Computed values

Task: estimate the HSE06 result for orthorhombic Sr3SbP (space group Pnma).
Answer: computed band gap 1.64 eV